SrTe2 (strontium telluride) [No. 140] by WC -> elastic constant C44 21.32 GPa, Poisson's ratio (Hill average) 0.278, longitudinal speed of sound in a polycrystal 3.405 km/s, transverse speed of sound in a polycrystal 1.887 km/s, elastic Debye temperature 193.7 K